First-principles data

Task: estimate the r²SCAN+D3(BJ) result for P$_8$S$_9$ (space group R$\bar{3}$m).
Answer: theoretical smallest direct gap 0.332 eV